First-principles data

An F atom (bonded to Ta; one of 3 alike) of intact adsorbed TaF5 on clean Rh(111) (coverage 1.01 per nm²) was studied in r²SCAN+rVV10, where its bond length F-Ta equals 1.87 Å and its height above the adsorbate-free surface's top heavy atom equals 2.9 Å.